Computed values

Task: estimate the PBEsol result for the (010) surface of FeTeS (Pmn21) (9.6 Å film) (remark: doubtful).
Answer: work function 4.85 eV

Q: What does r²SCAN give for NbTaCN (P3m1, no. 156)?
A: The volume is 10.9 Å³ per atom.

Q: What does PBE give for the neutral point defect V_Cd (site 1 of 2) in Zn2CdTe3 (Cm, no. 8) (36-atom supercell)?
A: The mean outward shift of the defect site's first shell of neighbours is -0.281 Å and the largest shift of a host atom is 0.338 Å.

Q: What does PBE give for t-HfO2 (remark: doubtful: it includes the strain energy of another functional's geometry)?
A: The formation energy is -3.49 eV per atom.
In the lab, HfO2 (hafnia) shows a formation enthalpy of -1113 kJ/mol (298.15 K).

Task: estimate the PBE result for the (110) facet of chalcopyrite GaCuTe2 (thickness t = 4.3 Å).
Answer: ionization energy 5.00 eV

Q: What does PBE give for ordered Sr0.5Ca0.5 (P4/mmm, no. 123)?
A: The density of states within about 0.4 eV of the Fermi level is 1.252 states/eV per atom, the Drude plasma energy (in the basal plane) is 2.951 eV, the Drude plasma energy (along c) is 2.853 eV, the resistivity times mean free path, ρλ (mean over directions) is 16.69 10⁻¹⁶ Ω m², the resistivity times mean free path, ρλ (in the basal plane) is 16.49 10⁻¹⁶ Ω m² and the resistivity times mean free path, ρλ (along c) is 17.10 10⁻¹⁶ Ω m².

Task: estimate the PBEsol result for AgIn5Li2 (I4/mmm, no. 139).
Answer: density of states within about 0.4 eV of the Fermi level 0.344 states/eV per atom, highest zone-centre vibration of the computed cell 271.9 cm⁻¹ and energy of mixing from LiAg3 and LiIn3 in the Pm-3m structure -2.205 meV/atom

Q: What does PBE give for ordered MnSi0.5Ge0.5 (P2_1, no. 4)?
A: The lattice constant a is 4.610 Å, the lattice constant b is 4.608 Å, the lattice constant c is 4.614 Å, the density is 7.137 g/cm³, the mean distance to the nearest neighbour is 2.327 Å and the β of the conventional cell is 90.77 °.

Q: What does PBE give for TaHfSi (Pnma, no. 62)?
A: The density of states within about 0.4 eV of the Fermi level is 0.495 states/eV per atom.

Task: estimate the PBEsol result for the (11-20) facet of PTaC2 (R3m, no. 160) (thickness t = 6.1 Å).
Answer: electron affinity 3.87 eV

Task: estimate the PBEsol result for the (010) facet of Nb3CN2 (Amm2, no. 38) (thickness t = 18.3 Å).
Answer: density of states within about 0.2 eV of the Fermi level 0.445 states/eV per atom

Task: estimate the rVV10 result for the (001) facet of rutile MgF2 (thickness t = 7.6 Å) (remark: doubtful: it includes the strain energy of another functional's geometry).
Answer: surface energy 1.21 J/m²